Calculated properties

Formula & System & Functional & Remark & ΔEB(N 1s) with respect to the mean EB inside the GaN without the defect [eV] & Initial-state contribution to the N 1s core-level shift relative to the mean line position inside defect-free GaN [eV] & N 1s CLS, final-state term (zero at the mean line inside defect-free GaN) [eV] \\
\hline
coherently strained Al0.25Ga0.75N on GaN(0001) & N atom (bonded to 4 Ga at 1.93 to 1.97 Å; 3.2 Å from the defect's centre; 6.1 Å into the GaN from the interface at the N face (000-1) of GaN) at an N vacancy (charge +1; 6.2 Å into the GaN from the interface at the N face (000-1) of GaN) in a stack & PBEsol ΔSCF on HSE06 geometries & atoms' shifts narrowly missed their lab check; one small model of the interface; the alloy is an ordered stand-in & 0.36 & 0.45 & -0.09 \\